Computed values

crystal & space group & functional & remark & enthalpy of formation [eV atom⁻¹] & experimental value \\
\hline
orthorhombic hafnium zirconium niobium nitride (Hf2ZrNb2N5) & #71 & GGA-PBEsol & - & -1.68 & - \\
hexagonal Ba3AsBi & #194 & r²SCAN & doubtful: it includes the strain energy of another functional's geometry & -1.04 & - \\
InGaAs2 & P3m1 & GGA-PBE & doubtful: it includes the strain energy of another functional's geometry & -0.24 & - \\
monoclinic hafnium platinum sulfide (HfPtS4) & #10 & LDA & - & -1.12 & - \\
tetragonal Pt-Cu-Hg compound Pt3Cu2Hg3 & #99 & PET-MAD-S 1.6 (machine-learned potential) & - & 0.05 & - \\
Pb2LaTaO6 & P4/mmm & SCAN & doubtful: it includes the strain energy of another functional's geometry & -2.15 & - \\
maricite-type VAgMgO4 & - & PBE+U & - & -2.17 & - \\
trigonal Pb2GeSn & #156 & revPBE & doubtful: it includes the strain energy of another functional's geometry & 0.25 & - \\
trigonal strontium hafnium tantalum oxide (Sr3Hf2TaO9) & #164 & SevenNet-0 (machine-learned potential) & - & -3.21 & - \\
monoclinic zirconium hydride (ZrH4) & #15 & r²SCAN & doubtful: it includes the strain energy of another functional's geometry & 0.56 & - \\
tetragonal Zn2Ge3Pb3O8 & #99 & r²SCAN+rVV10 & doubtful: it includes the strain energy of another functional's geometry & -1.17 & - \\
tetragonal lead titanium tin oxide (Pb2TiSnO6) & #99 & LDA & doubtful: it includes the strain energy of another functional's geometry & -2.05 & - \\
Ba3Mg2Hf3Sb10 & Amm2 & r²SCAN+rVV10 & doubtful: it includes the strain energy of another functional's geometry & -0.46 & - \\
InAlO3 & R3c & LDA & doubtful: it includes the strain energy of another functional's geometry & -2.58 & - \\
PbSnO2Se & I4mm & GGA-PBEsol & - & -0.93 & - \\
orthorhombic Au2MgSiS4 & #31 & PET-OMat-S (machine-learned potential) & - & -0.55 & - \\
rhombohedral indium gallium oxide (InGaO3) & #167 & GGA-PBE & - & -1.58 & - \\
LaLiOS & P4/nmm & LDA & - & -2.69 & - \\
tetragonal strontium titanium zirconium oxide (Sr2TiZrO6) & #123 & r²SCAN & - & -3.49 & - \\
In2VCS & P-6m2 & PET-OMat-S (machine-learned potential) & - & 0.18 & - \\
hexagonal Pt-Au compound PtAu & #187 & GGA-PBEsol & - & 0.05 & - \\
TaNiSi4 & F222 & WC & doubtful: it includes the strain energy of another functional's geometry & -0.12 & - \\
monoclinic AsPN2Cl4 & #8 & PBE+D3(BJ) & - & -0.35 & - \\
monoclinic titanium molybdenum hydride (TiMoH) & #8 & PET-OMat-S (machine-learned potential) & - & -0.13 & - \\
hexagonal VNaSeS & #187 & GGA-PBE & doubtful: it includes the strain energy of another functional's geometry & -0.92 & - \\
cubic barium titanium lead oxide (Ba2TiPbO6) & #225 & r²SCAN & doubtful: it includes the strain energy of another functional's geometry & -2.66 & - \\
tetragonal Fe-Co compound FeCo7 & #123 & r²SCAN & doubtful: it includes the strain energy of another functional's geometry & -0.03 & - \\
SrZrO3 & Pnma & r²SCAN & - & -3.64 & formation enthalpy = -1778.2 kJ/mol (298 K) \\
Fe4CdB4Pb & Cmmm & GGA-PBE & - & 0.00 & - \\
monoclinic indium gallium aluminum phosphide (InGaAlP3) & #8 & r²SCAN & - & -0.54 & - \\
monoclinic HgZn3S2Se2 & #8 & PET-OMat-S (machine-learned potential) & - & -0.58 & - \\
tetragonal Ni-Ag-Co compound NiAgCo2 & #123 & GGA-PBE & - & 0.33 & - \\